DFT results

formula, space group, functional, volume [Å³ per atom]
Sc4Rh7Ge6, Im-3m, DFT-r2SCAN, 15.8